Simulation summary

NbIn₇S₂ [#187] was studied in r2SCAN, where its spin polarization P of the electric current (P < 0 for minority spin) equals 0.0 %.

Within r2SCAN, HfWRe [#63] is found to have a spin polarization P of the electric current (P < 0 for minority spin) of 0.0 %.